* HfZr<sub>2</sub>TiO<sub>8</sub> [P-42m, No. 111]: HSE06 (remark: doubtful: it includes the strain energy of another functional's geometry) enthalpy of mixing ΔH<sub>mix</sub> from the P-43m end members Zr<sub>3</sub>TiO<sub>8</sub> and Hf<sub>3</sub>TiO<sub>8</sub> 0.537 meV atom⁻¹